{"compound": "the aqueous cleavage of the Mo-O bond of MoO2(OH)-OMoO2OH (a cluster model of MoO3) by H3PO4", "system": "4 further explicit waters, etchant at 1 mol/L, a path on which the metal first binds the new group", "method": "r²SCAN-D4/SMD//B3LYP-D4", "remark": "this method missed its lab check; includes the metal's uptake of water; the metal may hold too few waters; forms with a further bridge, which can be much lower, were left out", "Gibbs free energy of the reactant complex relative to the separated reactants at 25 °C [kJ/mol]": -19.9, "ΔG_TS1 relative to the sum of the isolated reactants (Mo–O bond making, T = 25 °C) [kJ/mol]": -11.8, "relative free energy ΔG of IM1 at 25 °C (bond still intact, new ligand other than water at the metal centre, separated reactants taken as zero) [kJ/mol]": -27.6, "relative free energy of the second transition structure (H transfer) at 25 °C, with the sum of the isolated reactants set to zero [kJ/mol]": -3.2, "ΔG(IM2) relative to isolated reactants (bond unbroken, new metal-bound group other than H₂O, T = 25 °C) [kJ/mol]": -6.9, "TS3 free energy vs. free reactants (Mo-O bond rupture, 25 °C) [kJ/mol]": 12.5}
{"compound": "F⁻ attack on a Ge(OH)₃-OGe(OH)₃ cluster representing GeO₂ with Ge–O bond rupture in aqueous medium", "system": "1 M etchant, 4 more waters treated explicitly, associative channel", "method": "ωB97M-V/C-PCM//B3LYP-D4", "remark": "this method missed its lab check", "Gibbs free energy of the reactant complex relative to the separated reactants at 25 °C [kJ/mol]": -19.0, "ΔG_TS1 relative to the sum of the isolated reactants (Ge–F bond making, T = 25 °C) [kJ/mol]": -8.7, "Gibbs free energy of the first intermediate (adduct) relative to the separated reactants at 25 °C [kJ/mol]": -32.2, "relative free energy of the second transition structure (H transfer) at 25 °C, with the sum of the isolated reactants set to zero [kJ/mol]": 39.4, "Gibbs free energy of the second intermediate (adduct) relative to the separated reactants at 25 °C [kJ/mol]": 25.5, "TS3 free energy vs. free reactants (H transfer with Ge-O bond rupture, 25 °C) [kJ/mol]": 29.3}
{"compound": "the aqueous cleavage of the Ge-Si bond of GeH2(SiH3)-SiH3 (a cluster model of SiGe) by water", "system": "no further explicit waters, etchant at 1 mol/L, direct path with no adduct", "method": "DLPNO-CCSD(T)/CBS//B3LYP-D4 plus ωB97M-V/SMD solvation", "remark": "this method missed its lab check", "Gibbs free energy of the reactant complex relative to the separated reactants at 25 °C [kJ/mol]": 10.7, "ΔG(separated reactants → TS, 25 °C) for concerted Ge–O formation, Ge–Si cleavage and H transfer [kJ/mol]": 230.1, "Gibbs free energy of the product complex relative to the separated reactants at 25 °C [kJ/mol]": 29.3}
{"compound": "AcOOH-mediated oxidation of the silicon model compound Si(OH)₃–SiH₂F at its Si–Si bond in water", "system": "1 M etchant, +3 explicit H2O, multi-step oxidation", "method": "ωB97M-V/SMD//B3LYP-D4", "remark": "this method missed its lab check", "Gibbs free energy of the reactant complex relative to the separated reactants at 25 °C [kJ/mol]": 15.3, "G_rel (intermediate, scissile bond intact, 25 °C, zero at separated reactants) [kJ/mol]": 30.3, "ΔG(isolated reactants → TS2) at 25 °C (Si-O forms while Si-Si and O-O break in TS2) [kJ/mol]": 58.8, "Gibbs free energy of the product complex relative to the separated reactants at 25 °C [kJ/mol]": -570.2}
{"compound": "the aqueous cleavage of the Si-Si bond of SiF3-SiH2BH3⁻ (a cluster model of boron-doped silicon) by HF2⁻", "system": "3 further explicit waters, etchant at 1 mol/L", "method": "ωB97M-V/C-PCM//B3LYP-D4", "remark": "this method missed its lab check; continuum solvation is poor at so high a charge", "Gibbs free energy of the reactant complex relative to the separated reactants at 25 °C [kJ/mol]": 36.7, "Gibbs free energy of the product complex relative to the separated reactants at 25 °C [kJ/mol]": -129.0}
{"compound": "aqueous-phase OH⁻ attack cleaving the Ta–N linkage of the TaO(OH)₂-NHTaO(OH)₂ cluster representing an oxidized tantalum nitride surface", "system": "hydrolysis in 1 M etchant with 3 extra explicit solvent waters", "method": "ωB97M-V/C-PCM//B3LYP-D4", "remark": "this method missed its lab check; includes the metal's uptake of water; the metal may hold too few waters; forms with a further bridge, which can be much lower, were left out", "Gibbs free energy of the reactant complex relative to the separated reactants at 25 °C [kJ/mol]": -223.7, "relative Gibbs free energy of the Ta–N cleavage TS at 25 °C (separated reactants = 0) [kJ/mol]": -183.5, "Gibbs free energy of the product complex relative to the separated reactants at 25 °C [kJ/mol]": -255.8}
{"compound": "oxidative attack of aqueous H₂SO₅ on the Si–C bond of the Si(OH)₂F-CH₃ cluster used to model a low-κ organosilicate", "system": "multi-step oxidation pathway, 3 extra explicit waters, 1 mol L⁻¹ pre-associated etchant", "method": "LC-ωPBE-D3(BJ)/SMD//B3LYP-D4", "remark": "this method missed its lab check", "Gibbs free energy of the reactant complex relative to the separated reactants at 25 °C [kJ/mol]": 16.1, "Gibbs free energy change for forming the intermediate adduct from the separated reactants at 25 °C [kJ/mol]": 67.8, "relative Gibbs free energy of transition state 2 vs. separated reactants, C–O bond forming, Si–C and O–O bonds breaking and H transfer, at 25 °C [kJ/mol]": 167.1, "Gibbs free energy of the product complex relative to the separated reactants at 25 °C [kJ/mol]": -319.8}
{"compound": "aqueous cleavage of the B-O bond of BF₂-OSi(OH)₃ (a cluster model of borosilicate glass) by HF with HCl", "system": "3 more waters included explicitly, 1 mol dm⁻³ etchant with its components already associated, proceeds associatively", "method": "LC-ωPBE-D3(BJ)/SMD//B3LYP-D4", "remark": "this method missed its lab check", "Gibbs free energy of the reactant complex relative to the separated reactants at 25 °C [kJ/mol]": 20.1, "Gibbs free energy of the first intermediate (adduct) relative to the separated reactants at 25 °C [kJ/mol]": -29.3, "Gibbs free energy of the second intermediate (adduct) relative to the separated reactants at 25 °C [kJ/mol]": -22.7, "Gibbs free energy of the product complex relative to the separated reactants at 25 °C [kJ/mol]": -27.2}